Calculated properties

1. vacuum-separated HfO$_{2}$ (110) slab containing 6 cation planes and constructed from the tetragonal structure (space group P42/nmc), indexed using lattice parameters 3.6, 3.6 and 5.2 Å, applied biaxial strain of +1.5%, nothing adsorbed, symmetry-restricted geometry: HSE06 on r2SCAN+rVV10 geometries (remark: not checked against measurements; keeps its phase only while its symmetry is held; the k-mesh can miss a band edge) electron affinity (from the bulk band edge, mean of both faces) 2.64 eV
2. isolated slab with 6 metal-atom layers built from bulk antipolar Pbca ZrO$_{2}$ in the (100) orientation, Miller indices referred to a 10.1 × 5.3 × 5.1 Å cell, NH substituted for O, 1 per 27 Å² surface cell on each side: r2SCAN+rVV10 (remark: not checked against measurements; sensitive to the arrangement of H; the k-mesh can miss a band edge) electron affinity (from the bulk band edge, mean of both faces) 2.58 eV
3. free-standing ($\bar{1}$11) slab of monoclinic (P21/c) Hf$_{0.5}$Zr$_{0.5}$O$_{2}$ with 5 cation layers, Hf and Zr alternating plane by plane, 4 surface O swapped for 2 F apiece on each side of a cell of area 44 Å²: one-shot HSE06 on r2SCAN+rVV10 orbitals and geometries (remark: not checked against measurements; the k-mesh can miss a band edge) electron affinity (from the bulk band edge, face with the higher vacuum level) 5.20 eV, electron affinity (from the bulk band edge, face with the lower vacuum level) 5.15 eV